DFT results

Compound, Case, Method, Remark, Result
adsorbate-free Rh(111) surface, "ordered monolayer of the phosphonic acid C18H39O3P (R-PO(OH)2 → RPO3* + H2, R = octadecyl), 1-molecule cell, 3.22 molecules/nm²", rev-vdW-DF2, not checked against measurements, reaction energy per molecule relative to the uncoated surface and gas-phase molecules (negative = favorable) -2.22 eV; grafting energy per unit area from the vapour onto the ungrafted surface (negative = favourable) -7.1 eV/nm²; φ (uncoated substrate) 5.46 eV
adsorbate-free Pt(111) surface, "ordered monolayer of the carboxylic acid C12H25NO2 (R-COOH → RCOO* + ½ H2, R = 11-aminoundecyl), 1-molecule cell, 3.75 molecules/nm²", optB88-vdW on rev-vdW-DF2 geometries, not checked against measurements, reaction energy per molecule relative to the uncoated surface and gas-phase molecules (negative = favorable) -1.65 eV
adsorbate-free Ir(111) surface, "ordered monolayer of the thiol C7H8S (R-SH → RS* + ½ H2, R = benzyl), 2-molecule cell, 4.49 molecules/nm²", optB88-vdW on rev-vdW-DF2 geometries, not checked against measurements; a thicker slab probably binds a little more strongly, reaction energy per molecule relative to the uncoated surface and gas-phase molecules (negative = favorable) -2.09 eV
bare (-111)-oriented monoclinic ZrO₂ surface, "ordered monolayer of the carboxylic acid C12H25NO2 (R-COOH → RCOO* + H*, R = 11-aminoundecyl, H* on a surface anion), 1-molecule cell, 2.25 molecules/nm²", r2SCAN+rVV10 on rev-vdW-DF2 geometries, not checked against measurements, reaction energy per molecule relative to the uncoated surface and gas-phase molecules (negative = favorable) -3.52 eV
adsorbate-free Au(111) surface, "ordered monolayer of the carboxylic acid C11H5F17O2 (R-COOH → RCOO* + ½ H2, R = 1H,1H,2H,2H-perfluorodecyl), 1-molecule cell, 2.75 molecules/nm²", r2SCAN+rVV10 on rev-vdW-DF2 geometries, not checked against measurements; without the herringbone reconstruction, reaction energy per molecule relative to the uncoated surface and gas-phase molecules (negative = favorable) -0.60 eV; φ (uncoated substrate) 5.28 eV
bare Ta(110), "ordered monolayer of the phosphonic acid C7H9O3P (R-PO(OH)2 → RPO3H* + ½ H2, R = benzyl), 4.35 molecules per nm², 2 per cell", r2SCAN+rVV10 on rev-vdW-DF2 geometries, not checked against measurements, reaction energy per molecule relative to the uncoated surface and gas-phase molecules (negative = favorable) -3.69 eV; φ (uncoated substrate) 5.00 eV
bare Ru(0001), "ordered monolayer of the amine C18H39N (R-NH2 → RNH2*, R = octadecyl), 4.54 molecules per nm², 2 per cell", optB88-vdW on rev-vdW-DF2 geometries, not checked against measurements, reaction energy per molecule relative to the uncoated surface and gas-phase molecules (negative = favorable) -3.06 eV
"hydroxylated α-Al2O3(0001), with 15.3 bridging OH per nm²", "ordered monolayer of the aminosilane C15H35NOSi (O-H* + R-SiMe2(NMe2) → O-SiMe2R* + HNMe2, R = 11-hydroxyundecyl), 3.41 molecules per nm², 2 per cell", r2SCAN+rVV10 on rev-vdW-DF2 geometries, not checked against measurements, reaction energy per molecule relative to the uncoated surface and gas-phase molecules (negative = favorable) -0.35 eV
adsorbate-free Nb(110) surface, "ordered monolayer of the phosphonic acid C8H19O3P (R-PO(OH)2 → RPO3H* + ½ H2, R = octyl), 2-molecule cell, 5.21 molecules/nm²", r2SCAN+rVV10 on rev-vdW-DF2 geometries, not checked against measurements, reaction energy per molecule relative to the uncoated surface and gas-phase molecules (negative = favorable) -3.80 eV; φ (uncoated substrate) 4.68 eV
bare β-Ga2O3(010), "ordered monolayer of the carboxylic acid C9H18O2 (R-COOH → RCOO* + H*, R = octyl, H* on a surface anion), 2.91 molecules per nm², 2 per cell", rev-vdW-DF2, "not checked against measurements; the uncoated surface has a lower, rebuilt form", reaction energy per molecule relative to the uncoated surface and gas-phase molecules (negative = favorable) -3.08 eV; grafting energy per unit area from the vapour onto the ungrafted surface (negative = favourable) -9.0 eV/nm²
bare RuAl(110), "ordered monolayer of the thiol C6H5F9S (R-SH → RS* + ½ H2, R = 1H,1H,2H,2H-perfluorohexyl), 2.66 molecules per nm², 1 per cell", BEEF-vdW on rev-vdW-DF2 geometries, not checked against measurements; r2SCAN+rVV10's magnetism here may be an artefact, reaction energy per molecule relative to the uncoated surface and gas-phase molecules (negative = favorable) -2.30 eV; φ (uncoated substrate) 4.91 eV
"Si(111), with one OH on each top Si atom", "ordered monolayer of the aminosilane C12H29NSi (O-H* + R-SiMe2(NMe2) → O-SiMe2R* + HNMe2, R = octyl), 2-molecule cell, 3.13 molecules/nm²", rev-vdW-DF2, not checked against measurements; includes a rearrangement of the surface, reaction energy per molecule relative to the uncoated surface and gas-phase molecules (negative = favorable) -0.90 eV; grafting energy per unit area from the vapour onto the ungrafted surface (negative = favourable) -2.8 eV/nm²
adsorbate-free Ni(111) surface, "ordered monolayer of the phosphonic acid C12H27O3P (R-PO(OH)2 → RPO3H* + ½ H2, R = dodecyl), 1-molecule cell, 4.81 molecules/nm²", rev-vdW-DF2, not checked against measurements, reaction energy per molecule relative to the uncoated surface and gas-phase molecules (negative = favorable) -2.40 eV; grafting energy per unit area from the vapour onto the ungrafted surface (negative = favourable) -11.5 eV/nm²; φ (uncoated substrate) 5.36 eV
pristine MgO(100), "ordered monolayer of the carboxylic acid C13H26O2 (R-COOH → RCOO* + H*, R = dodecyl, H* on a surface anion), 1-molecule cell, 3.79 molecules/nm²", optB88-vdW on rev-vdW-DF2 geometries, not checked against measurements, reaction energy per molecule relative to the uncoated surface and gas-phase molecules (negative = favorable) -2.84 eV
pristine GaN(10-10), "ordered monolayer of the phosphonic acid C12H11O3P (R-PO(OH)2 → RPO3H* + H*, R = biphenyl-4-yl, H* on a surface anion), 2-molecule cell, 4.06 molecules/nm²", rev-vdW-DF2, "not checked against measurements; protons moved, so the layer isn't quite the equation's product", reaction energy per molecule relative to the uncoated surface and gas-phase molecules (negative = favorable) -4.92 eV; grafting energy per unit area from the vapour onto the ungrafted surface (negative = favourable) -20.0 eV/nm²
adsorbate-free Cu(111) surface, "ordered monolayer of the carboxylic acid C8H8O2 (R-COOH → RCOO* + ½ H2, R = benzyl), 2-molecule cell, 5.21 molecules/nm²", optB88-vdW on rev-vdW-DF2 geometries, not checked against measurements, reaction energy per molecule relative to the uncoated surface and gas-phase molecules (negative = favorable) -0.94 eV